Computed values

With optB88-vdW//rev-vdW-DF2, we obtain for MoO2Br2 on Mo(321) with 6.3 preadsorbed Br atoms per nm² (1.11 nm² cell) (remark: the same calculation in rev-vdW-DF2 missed its lab check on clean surfaces; the layer rearranges into a higher form than its reference, and a lower one may exist) an adsorption energy E_ads (negative = bound) of -3.41 eV.
With RPBE-D3//r2SCAN+rVV10, we obtain for RuO4 adsorbed on OH/H2O-terminated GaN(0001), 3 OH and 1 H2O per 4 top Ga atoms (coverage 0.95 per nm², intact) (remark: not checked against measurements; the slab has an unscreened polarization field; the surface is metastable, as it has a lower form) an adsorption energy (negative if bound) of -0.35 eV.